DFT results

PBEsol + non-self-consistent spin-orbit coupling on rescaled r2SCAN geometries gives a free-standing (100) slab, 0.24 nm thick, of PtAl (P2_13) (2 atomic layers, both surfaces Al/Pt-terminated and cleaved 0.92 Å above the next Al/Pt layer) a DOS at EF of 0.466 states/(eV atom).
LDA on PBEsol geometries predicts that amorphous Mo65P35 (melt-quenched) (remark: a learned potential made the glass) has a DOS at EF of 0.69 states/(eV atom).
DFT-PBEsol gives random substitution of tantalum by aluminum in ditantalum nitride (P-3m1) (Ta-site fraction 9%, overall site fraction 6.1/100) a DOS at EF of 0.38 states/(eV atom).
PBEsol + non-self-consistent spin-orbit coupling on rescaled r2SCAN geometries gives a free-standing (100) slab, 0.77 nm thick, of iridium (Fm-3m) (4 atomic planes, ordered array of 6.7 Cl adatoms per nm² on the upper surface) a Fermi-level DOS normalized per conductor atom of 1.19 states/(eV atom).
PBEsol on rescaled r2SCAN geometries predicts that a free-standing (100) slab, 1.14 nm thick, of rhodium (Fm-3m) (6 atomic planes, ordered array of 6.9 O adatoms per nm² on the upper surface) has a Fermi-level DOS normalized per conductor atom of 1.46 states/(eV atom).
PBEsol + non-self-consistent spin-orbit coupling on rescaled r2SCAN geometries gives a free-standing (0001) slab, 0.44 nm thick, of tantalum disilicide (P6_222) (2 monolayers) a DOS at EF of 0.551 states/(eV atom).
RPBE on rescaled r2SCAN geometries predicts that a free-standing (111) slab, 0.77 nm thick, of rhodium aluminide (Pm-3m) (9 atomic planes, top and bottom surfaces terminated by aluminum) has a DOS at EF of 0.302 states/(eV atom).
PBEsol on rescaled r2SCAN geometries predicts that a free-standing (111) slab, 0.95 nm thick, of silver (Fm-3m) (4 monolayers) has a DOS at EF of 0.299 states/(eV atom).
DFT-PBEsol predicts that disorder due to antisite defects in iridium monosilicide (Pnma) (degree of long-range order η = 0.76, 1 for perfect order, 0 for a random alloy) (remark: the lattice partly rebuilt itself on relaxing; a cell changed shape, which a film might not allow) has a DOS at EF of 0.33 states/(eV atom) and a total energy per atom referenced to the perfect lattice of 0.229 eV atom⁻¹.
r2SCAN on PBEsol geometries gives a random distribution of zirconium vacancies in zirconium disilicide (Cmcm) (Zr-site fraction 9%, overall site fraction 2.9/100) a DOS at EF of 0.21 states/(eV atom).
DFT (r2SCAN) predicts that a free-standing (110) slab, 0.68 nm thick, of molybdenum disilicide (I4/mmm) (3 atomic planes, ordered array of 5.6 F adatoms per nm² on the upper surface) has a Fermi-level DOS normalized per conductor atom of 0.473 states/(eV atom).
PBEsol on rescaled r2SCAN geometries gives a free-standing 1.71 nm thick (0001) film of Ru (P63/mmc) (8 atomic layers) a DOS at EF of 0.959 states/(eV atom).
LDA on PBEsol geometries predicts that randomly placed Si vacancies in WSi2 (I4/mmm) (3.2 per 100 lattice sites, or 5% of the Si sites) has a DOS at EF of 0.37 states/(eV atom).
DFT (r2SCAN) gives an unsupported Ø 0.59 nm nanowire with [110] axial orientation, made of rhodium silicide (P2_13) (14 atoms per unit cell, composition Rh7Si7) a DOS at EF of 0.574 states/(eV atom).
DFT (r2SCAN) gives a free-standing (110) slab, 0.51 nm thick, of copper (Fm-3m) (4 monolayers) a DOS at EF of 0.340 states/(eV atom).
DFT (r2SCAN) gives an unsupported Ø 1.04 nm nanowire with [110] axial orientation, made of molybdenum (Im-3m) (24 atoms per unit cell) (remark: magnetic here, unlike the bulk, perhaps spuriously) a DOS at EF of 0.744 states/(eV atom).
DFT-PBEsol gives a random distribution of cobalt vacancies in cobalt aluminide (Pm-3m) (Co-site fraction 6%, overall site fraction 2.8/100) a DOS at EF of 0.34 states/(eV atom).
LDA on PBEsol geometries gives the amorphous phase of W45B30N25 (amorphized by a melt-quench cycle) (remark: some light atoms bonded to each other; a learned potential made the glass) a DOS at EF of 0.34 states/(eV atom).
DFT-PBEsol predicts that randomly placed Al atoms on Au sites in AuAl2 (Fm-3m) (5.8 per 100 lattice sites, or 17% of the Au sites) has a DOS at EF of 0.26 states/(eV atom).
DFT-PBEsol predicts that amorphous Ti20Si80 (melt-quenched) (remark: a learned potential made the glass) has a DOS at EF of 0.43 states/(eV atom).
r2SCAN on PBEsol geometries gives random substitution of platinum by silicon in platinum silicide (Pnma) (Pt-site fraction 12%, overall site fraction 6.0/100) (remark: the perfect host distorts too; many defects may have changed form on relaxing) a DOS at EF of 0.27 states/(eV atom).
PBEsol + non-self-consistent spin-orbit coupling on rescaled r2SCAN geometries gives an unsupported Ø 0.49 nm nanowire with [110] axial orientation, made of IrAl (Pm-3m) (6 atoms per unit cell, composition Al3Ir3) (remark: functionals differ widely on its moments; its moments gain little, and may vanish with more k-points) a DOS at EF of 0.477 states/(eV atom).
RPBE on rescaled r2SCAN geometries predicts that an unsupported Ø 0.42 nm nanowire with [111] axial orientation, made of trimolybdenum silicide (Pm-3n) (8 atoms per unit cell, composition Mo6Si2) (remark: partly reconstructed from the ideal cut) has a Fermi-level density of states D(EF) after broadening (EF lying in the energy gap) of 0.0003 states/(eV atom).
RPBE on rescaled PBEsol geometries predicts that an unsupported Ø 1.27 nm nanowire with [2-1-10] axial orientation, made of cobalt (P6_3/mmc) (30 atoms per unit cell) has a DOS at EF of 1.06 states/(eV atom).
DFT (r2SCAN) gives a free-standing (100) slab, 0.61 nm thick, of scandium trialuminide (Pm-3m) (3 atomic planes, top and bottom surfaces terminated by aluminum) a DOS at EF of 0.575 states/(eV atom).
DFT (r2SCAN) predicts that an unsupported Ø 1.28 nm nanowire with [110] axial orientation, made of tungsten (Im-3m) (36 atoms per unit cell) (remark: magnetic here, unlike the bulk, perhaps spuriously) has a DOS at EF of 0.746 states/(eV atom).
r2SCAN on PBEsol geometries predicts that random substitution of titanium by silicon in titanium disilicide (Fddd) (Ti-site fraction 9%, overall site fraction 2.9/100) has a DOS at EF of 0.36 states/(eV atom).
DFT-PBEsol predicts that random substitution of nitrogen by chlorine in titanium nitride (Fm-3m) (N-site fraction 12%, overall site fraction 5.8/100) has a DOS at EF of 0.46 states/(eV atom).
r2SCAN on PBEsol geometries gives the amorphous phase of Ru80C20 (amorphized by a melt-quench cycle) (remark: not fully relaxed; a learned potential made the glass) a DOS at EF of 0.83 states/(eV atom).
r2SCAN on PBEsol geometries predicts that a random distribution of tantalum vacancies in tantalum carbide (Fm-3m) (Ta-site fraction 6%, overall site fraction 2.9/100) has a DOS at EF of 0.26 states/(eV atom).
r2SCAN on PBEsol geometries predicts that a random distribution of niobium vacancies in niobium trialuminide (I4/mmm) (D0₂₂ structure, 3.1 defects per 100 lattice sites, i.e. 12% of the Nb sublattice) has a DOS at EF of 0.17 states/(eV atom).
RPBE on rescaled r2SCAN geometries predicts that an unsupported Ø 0.49 nm nanowire with [111] axial orientation, made of niobium (Im-3m) (3 atoms per unit cell) (remark: functionals differ widely on its moments) has a DOS at EF of 2.07 states/(eV atom).